DFT results

Q: What does HSE06 on r2SCAN+rVV10 geometries give for a free-standing (100) film of 8 cation layers cut from tetragonal (P42/nmc) Hf0.5Zr0.5O2 (indexed on a 3.6 × 3.6 × 5.2 Å cell, Hf and Zr in alternate planes, bare) (remark: not checked against measurements; it may have no barrier to the lower form; only metastable)?
A: The surface energy γ (mean of both faces) is 1.54 J/m2 and the energy measured from that of the bulk P21/c monoclinic structure is 570.9 meV per cation.